DFT-r2SCAN run on tetragonal CaSrSi (P4/nmm, #129) finished: first-neighbor distance r(Ca–Si) = 3.14 Å, first-neighbor distance r(Sr–Si) = 3.26 Å
r2SCAN+rVV10 run on SrInI3 (Cmcm) finished: VB1–VB2 splitting = 0.10 eV
DFT-HSE06 run on monoclinic MnSb₂O₆Se (C2/c, #15) finished: largest magnitude of the magnetisation integrated over one Mn-centred atomic sphere = 4.12 μ_B
DFT-HSE06 run on cubic Pd₇LaO₁₂ (Im-3, #204) finished: largest magnitude of the magnetisation integrated over one Pd-centred atomic sphere = 0.21 μ_B